Simulation summary

With DFT-r2SCAN, we obtain for orthorhombic Ca5Ga2N4 (Cmce) an elastic compliance S11 at 0 K of 7.75 1/TPa, an elastic compliance S22 at 0 K of 7.97 1/TPa, an elastic compliance S33 at 0 K of 8.30 1/TPa, an elastic compliance S12 at 0 K of -1.73 1/TPa, an elastic compliance S13 at 0 K of -1.60 1/TPa and an elastic compliance S23 at 0 K of -1.80 1/TPa.